Calculated properties

crystal & space group & system & functional & result \\
\hline
Ag$_{2}$B$_{2}$S$_{3}$Se & C2 & - & PET-OMat-S (machine-learned potential) & Hill shear modulus 24.18 GPa; VRH-averaged elastic modulus E 66.16 GPa; ν$_{H}$ 0.368; longitudinal acoustic velocity (polycrystalline average) 4.799 km/s; S-wave velocity of the polycrystalline material 2.191 km/s; Θ$_{D}$ (elastic) 285.9 K \\
YZnGa & P63mc & at 4 GPa & HSE06 & DOS within ~0.2 eV of E$_{F}$ 0.105 states/eV per atom \\